Sc-substituted wurtzite GaN (16.7% cation-site substitution), (0001) film, -3% biaxial strain, Ga40Sc8N48 SQS cell, homogeneous polarization switching via the h-BN-like structure / DFT (LDA) (remark: not checked against measurements) / switching barrier Eb 601.7 meV per formula unit / ΔE between final and initial polarization states, E_final − E_initial, with dopants kept on their original sites 0.7 meV per formula unit
gaseous Ga(AsH3), name: (arsine)gallium / ωB97X-D3(BJ) / Ga partial atomic charge (Hirshfeld) -0.09 e / Hirshfeld charge on the arsine ligand 0.09 e / Hirshfeld spin density on Ga 0.83 / Hirshfeld spin population on the arsine ligand 0.17